Computed values

Calculations on N replacing Te (N$_{\mathrm{Te}}$) in Ag$_2$SnTe$_2$S in Cmc2$_1$, no. 36 with r2SCAN+rVV10 with HSE06 band edges yield a zero phonon line (electron capture at charge 0) of 0.31 eV, a relaxation energy (electron capture at charge 0) of 0.12 eV, a mean phonon energy (electron capture at charge 0) of 24 meV, a classical barrier to nonradiative capture (electron capture at charge 0) of 0.08 eV, an emission peak if radiative (electron capture at charge 0) of 0.20 eV and an emission width at 300 K (electron capture at charge 0) of 0.19 eV.